DFT results

Q: What does PBEsol give for the Au-Cu compound AuCu (Pmma)?
A: The density of states within about 0.2 eV of the Fermi energy is 0.273 states/eV per atom, the avg. Fermi velocity vF is 10.52 10⁵ m/s and the relative energy vs. the I41/amd polymorph is -17.98 meV atom⁻¹.

Task: estimate the MACE-MPA-0 (machine-learned potential) result for the Sr-Mg-Ti-Pt compound SrMgTiPt2 (I-4m2).
Answer: lowest ω_opt(Γ) (< 0 if imaginary) 85.24 cm⁻¹

Q: What does HSE06 give for the Fe-Au-Rh compound FeAu2Rh (I-4m2) (at 4 GPa)?
A: The density of states within about 0.2 eV of the Fermi energy is 0.321 states/eV per atom, the spin polarization P close to the Fermi level is -36.10 % and the maximum spin magnetic moment on a single atom is 3.699 Bohr magnetons.

Q: What does HSE06 give for YNiGe2 (R-3m) (remark: without LO-TO splitting)?
A: The maximum zone-center phonon frequency (no LO-TO splitting) is 249 cm⁻¹.

Q: What does HSEsol give for the Ru-Zn-Al compound Ru3ZnAl4 (Pmmm)?
A: The density of states within about 0.2 eV of the Fermi energy is 0.251 states/eV per atom.

Task: estimate the PBEsol result for Na2TeBr4I2 (I4/m).
Answer: E_f -0.9 eV per atom

Task: estimate the HSE06 result for SbB3P2As2 (P3m1).
Answer: volume 16 A^3/atom

Task: estimate the PBEsol result for SrCaSi (strontium calcium silicide) (P4_2/mmc).
Answer: Hill shear modulus 18.86 GPa, VRH Young's modulus 47.80 GPa, elastic stiffness constant C11 60.53 GPa, elastic stiffness constant C12 28.90 GPa, elastic stiffness constant C13 14.01 GPa and elastic stiffness constant C33 72.97 GPa